Simulation summary

indium tin molybdenum oxide (InSnMoO₆) (P4₂nm) | HSE06 hybrid DFT | max. abs. magnetic moment per Mo atom (within atomic spheres): 0.53 μB
intermetallic LaRhBi₂ (I4/mmm) | HSE06 hybrid DFT | max. abs. magnetic moment per Rh atom (within atomic spheres): 0.62 μB
URb₂Cl₄F₂ (C2/m) | HSE06 hybrid DFT | max. abs. magnetic moment per U atom (within atomic spheres): 1.59 μB
cesium thallium iron chloride (CsTlFe₂Cl₈) (C2/m) | HSE06 hybrid DFT | max. abs. magnetic moment per Fe atom (within atomic spheres): 3.94 μB | max. abs. magnetic moment per Cl atom (within atomic spheres): 0.14 μB
strontium magnesium nickel fluoride (SrMgNiF₆) (P3̄1c) | HSE06 hybrid DFT | max. abs. magnetic moment per Ni atom (within atomic spheres): 1.76 μB
francium rubidium vanadium fluoride (Fr₂RbV₃F₁₂) (R3̄) | HSE06 hybrid DFT | max. abs. magnetic moment per V atom (within atomic spheres): 1.51 μB
potassium europium iron oxide (KEuFeO₃) (Cmcm) | HSE06 hybrid DFT | max. abs. magnetic moment per Eu atom (within atomic spheres): 6.53 μB | max. abs. magnetic moment per Fe atom (within atomic spheres): 3.60 μB | max. abs. magnetic moment per O atom (within atomic spheres): 0.25 μB
actinium rhodium oxide (AcRh₂O₆) (P3̄1m) | HSE06 hybrid DFT | max. abs. magnetic moment per Rh atom (within atomic spheres): 0.68 μB | max. abs. magnetic moment per O atom (within atomic spheres): 0.20 μB
CaAg2ZnF8 (P-1) | HSE06 hybrid DFT | max. abs. magnetic moment per Ag atom (within atomic spheres): 0.63 μB
C₆H₆BrCuNO₄ (P2₁/c) | HSE06 hybrid DFT | max. abs. magnetic moment per Cu atom (within atomic spheres): 0.74 μB
yttrium scandium telluride (YSc₃Te₂) (C2/m) | HSE06 hybrid DFT | max. abs. magnetic moment per Sc atom (within atomic spheres): 0.32 μB
C₆H₁₀Br₂Cl₂CuN₈ (P2₁/c) | HSE06 hybrid DFT | max. abs. magnetic moment per Cu atom (within atomic spheres): 0.65 μB
strontium cerium copper selenide (SrCeCuSe₄) (P2₁/m) | HSE06 hybrid DFT | max. abs. magnetic moment per Ce atom (within atomic spheres): 0.89 μB
CoLi₆Br₆Cl₂ (R3̄m) | HSE06 hybrid DFT | max. abs. magnetic moment per Co atom (within atomic spheres): 2.68 μB
CrKBr₂F (P4/mmm) | HSE06 hybrid DFT | max. abs. magnetic moment per Cr atom (within atomic spheres): 3.08 μB
sodium manganese bromide (NaMnBr₃) (Ama2) | HSE06 hybrid DFT | max. abs. magnetic moment per Mn atom (within atomic spheres): 4.40 μB